Computed values

When HfCuAl2 (P4/mmm, No. 123) is calculated with r2SCAN meta-GGA, the magnetic moment is 0.00 μB/atom.